Simulation summary

| compound | space group | case | functional | result |
|---|---|---|---|---|
| Sc2S2Te | Immm, #71 | biaxially strained by +1.5% in the (100) plane | r2SCAN | longest S–X distance (X = first-shell neighbor) 2.610 Å; strain perpendicular to the (100) plane -0.790 % |
| ordered In2P0.5As0.5Bi | P-42m, #111 | - | PET-OMAD-S (machine-learned potential) | formation energy per atom -0.02 eV/atom |
| KAlSbH | R3m, #160 | biaxially strained by -2% in the (0001) plane | PET-OMat-S (machine-learned potential) | atomic volume 25.9 Å^3/atom |
| VGe2 | I4/mmm, #139 | shear strain of +1.8% between the [001] and [110] directions | r2SCAN | calculated band gap 0.00 eV |